formula  symmetry  functional  formation enthalpy [eV/atom]
orthorhombic Ba₄Pd₄TeSe₃  Imm2  PBEsol  -1.3